[ωB97M-V/SMD//B3LYP-D4 with no outer waters] aqueous species TaF₄(OH)₂⁻, octahedrally coordinated, singlet spin state: smallest Ta–F Wiberg bond index (WBI) = 0.63, max. WBI(Ta–F) = 0.65, tantalum–hydroxo Wiberg bond order (WBO) = 0.88